Calculated properties

[PBEsol] chalcopyrite CuAlS₂, Ni_{Al}, 1 in 8 (remark: doubtful: the moment doesn't fit the electron count, so bands are partly filled on this k-mesh): total spin magnetic moment of the cell = 1.593 Bohr magnetons, maximum site-projected spin moment = 0.732 Bohr magnetons
[PBEsol] cubic LiCa₄B₃N₆ [Im-3m], Ge_{B}, 1 in 6: total spin magnetic moment of the cell = 1 Bohr magnetons, maximum site-projected spin moment = 0.185 Bohr magnetons
[HSEsol] orthorhombic Co-Pt-Cu compound Co₂PtCu₅ [Cmmm], Zn_{Co} (next to 2 Co and 10 Cu), 1 in 8 (remark: doubtful): total spin magnetic moment of the cell = 14.14 Bohr magnetons
[r²SCAN+rVV10] BN [F-43m], Co substituting for B, 12.5% Co: total spin magnetic moment of the cell = 2 Bohr magnetons, maximum site-projected spin moment = 1.497 Bohr magnetons
[vdW-DF-cx] orthorhombic MgCu₂SiSe₄ [Pmn2₁], Cl_{Se} (site 1 of 3), 1 in 16: total spin magnetic moment of the cell = 1 Bohr magnetons, maximum site-projected spin moment = 0.398 Bohr magnetons
[HSE06] cubic Ti-Cu compound TiCu₂ [Fd-3m], Ta_{Ti}, 1 in 8 (remark: doubtful): total spin magnetic moment of the cell = 17.62 Bohr magnetons
[PBEsol] orthorhombic GeGa₂O₄ [Ama2], Sn_{Ga}, 1 in 12: total spin magnetic moment of the cell = 1 Bohr magnetons, maximum site-projected spin moment = 0.188 Bohr magnetons
[WC] Pb2ZrTiO6 [R3m], Sb substituting for Pb (site 2 of 2), 1 in 8 (remark: doubtful): total spin magnetic moment of the cell = 0.004 Bohr magnetons, maximum site-projected spin moment = 0.002 Bohr magnetons
[TASK] Mg2GaPN4 [Pmn21], Ge substituting for Ga, 1 in 4: total spin magnetic moment of the cell = 0.998 Bohr magnetons, maximum site-projected spin moment = 0.261 Bohr magnetons
[r²SCAN+D3(BJ)-ATM] Sr4RuGaO8 [Cmmm], Na substituting for Sr (site 2 of 2), 12.5% Na (remark: not the ground state): total spin magnetic moment of the cell = 5 Bohr magnetons, maximum site-projected spin moment = 1.456 Bohr magnetons
[PBEsol] orthorhombic yttrium scandium nitride (Y₂ScN₃) [Cmc2₁], Cd_{Sc}, 25% Cd (remark: doubtful): total spin magnetic moment of the cell = 0.388 Bohr magnetons, maximum site-projected spin moment = 0.062 Bohr magnetons
[rVV10] monoclinic chromium gallium selenide (CrGaSe₃) [Cc], Pb_{Cr}, 1 in 6: total spin magnetic moment of the cell = 14 Bohr magnetons, maximum site-projected spin moment = 2.927 Bohr magnetons
[TASK] Ca3NSb [P63/mmc], Sn substituting for Sb, 1 in 6 (remark: doubtful): total spin magnetic moment of the cell = 0.113 Bohr magnetons, maximum site-projected spin moment = 0.018 Bohr magnetons
[r2SCAN] tetragonal magnesium cadmium zinc telluride (Mg₃Cd₂ZnTe₆) [P-4m2], As_{Te} (site 2 of 3), 1 in 24 (remark: doubtful): total spin magnetic moment of the cell = 0.911 Bohr magnetons, maximum site-projected spin moment = 0.248 Bohr magnetons
[HSE06] Mg14CrGa [P-6m2], neutral Mg vacancy (next to 2 Ga and 10 Mg), 32-atom cell (remark: doubtful): total spin magnetic moment of the cell = 8.6 Bohr magnetons
[rVV10] 4H-SnS₂, Mo_{Sn}, 1 in 8 (remark: doubtful: the moment doesn't fit the electron count, so bands are partly filled on this k-mesh): total spin magnetic moment of the cell = 0.624 Bohr magnetons, maximum site-projected spin moment = 0.330 Bohr magnetons
[PBEsol] HfSHBr, In_{Hf} in a sheet, 1 in 9 (remark: doubtful): total spin magnetic moment of the cell = 0.497 Bohr magnetons, maximum site-projected spin moment = 0.027 Bohr magnetons
[PBEsol] monoclinic cesium barium iodide (Cs₂BaI₄) [C2/m], neutral Va_{Cs}, 28-atom cell (remark: doubtful): total spin magnetic moment of the cell = 0.485 Bohr magnetons, maximum site-projected spin moment = 0.119 Bohr magnetons
[BEEF-vdW] BaNi2P2O8 [R-3], Ge substituting for P, 1 in 8 (remark: not the ground state): total spin magnetic moment of the cell = 15 Bohr magnetons, maximum site-projected spin moment = 1.594 Bohr magnetons
[r2SCAN] monoclinic magnesium cadmium telluride (MgCd₂Te₃) [P2₁], neutral Va_{Cd} (site 1 of 2), 24-atom cell (remark: doubtful: the moment doesn't fit the electron count, so bands are partly filled on this k-mesh): total spin magnetic moment of the cell = 1.576 Bohr magnetons, maximum site-projected spin moment = 0.251 Bohr magnetons
[LDA] monoclinic lanthanum yttrium scandium oxide (La₂Y₂Sc₂O₉) [Cm], Ti_{Y} (5-fold site), 1 in 4: total spin magnetic moment of the cell = 1 Bohr magnetons, maximum site-projected spin moment = 0.333 Bohr magnetons
[r2SCAN] rhombohedral LaGaO3 [R-3c], Na substituting for La, 1 in 6: total spin magnetic moment of the cell = 2 Bohr magnetons, maximum site-projected spin moment = 0.302 Bohr magnetons
[B3LYP] CdZn2Se3 [P3m1], Cu substituting for Zn (site 1 of 2), 1 in 8 (remark: doubtful): total spin magnetic moment of the cell = 0.008 Bohr magnetons, maximum site-projected spin moment = 0.004 Bohr magnetons
[r2SCAN] cubic CuBC₄N₄ [P-43m], Cl_{N}, 1 in 16: total spin magnetic moment of the cell = 2 Bohr magnetons, maximum site-projected spin moment = 0.875 Bohr magnetons
[LDA] monoclinic strontium zirconium oxide (Sr₂Zr₃O₈) [C2/m], Sc_{Zr} (site 2 of 2), 1 in 6: total spin magnetic moment of the cell = 0.923 Bohr magnetons, maximum site-projected spin moment = 0.155 Bohr magnetons
[LDA] monoclinic cadmium mercury telluride (Cd₄Hg₃Te₇) [C2], vanadium on the cadmium site (site 3 of 4), 1 in 8 (remark: doubtful: the moment doesn't fit the electron count, so bands are partly filled on this k-mesh): total spin magnetic moment of the cell = 2.833 Bohr magnetons, maximum site-projected spin moment = 2.833 Bohr magnetons
[SOGGA] rhombohedral indium gallium zinc oxide (InGaZnO₄) [R3m], Rh_{Zn}, 1 in 7 (remark: doubtful: the moment doesn't fit the electron count, so bands are partly filled on this k-mesh): total spin magnetic moment of the cell = 1.222 Bohr magnetons, maximum site-projected spin moment = 0.946 Bohr magnetons
[HISS] AmOCl [P4/nmm], neutral O vacancy, 24-atom cell: total spin magnetic moment of the cell = 50 Bohr magnetons, maximum site-projected spin moment = 5.461 Bohr magnetons
[LDA] monoclinic sodium thallium indium sulfide (Na₂TlInS₄) [P2/m], Hg_{Tl}, 1 in 4 (remark: doubtful: the moment doesn't fit the electron count, so bands are partly filled on this k-mesh): total spin magnetic moment of the cell = 0.528 Bohr magnetons, maximum site-projected spin moment = 0.051 Bohr magnetons
[r2SCAN] GdAlO3 perovskite [Pnma], Sn substituting for Al, 1 in 8: total spin magnetic moment of the cell = 55 Bohr magnetons, maximum site-projected spin moment = 6.656 Bohr magnetons
[PBEsol] 6H-perovskite NaBa₃Ru₂O₉, Sb_{Ru}, 1 in 4 (remark: not the ground state): total spin magnetic moment of the cell = 7 Bohr magnetons, maximum site-projected spin moment = 1.194 Bohr magnetons
[LDA] tetragonal thallium cobalt chloride (Tl₃CoCl₅) [I4/mcm], Cd_{Tl} (8-fold site), 1 in 12: total spin magnetic moment of the cell = 11 Bohr magnetons, maximum site-projected spin moment = 2.291 Bohr magnetons